Simulation summary

formula; symmetry; method; volume [Å³/atom]
In3AlO6; R3; PET-OMat-S (machine-learned potential); 12.0